DFT results

Formula; Space group; System; Theory; Computed minimum direct band gap [eV]
CH3SiNO; Pnma; +2% biaxial strain parallel to (001); RS-DDH; 9.382
Ag2MgSnS4; Ama2; -; evGW0@r²SCAN; 1.437
C10H10Cl2CdN6O2; P-1; at p = 3 GPa; HSE06+D3(BJ); 3.558
Pb3O4; P42/mbc; +2% biaxial strain in the (100) plane, other dimensions held; DFT (r2SCAN); 1.502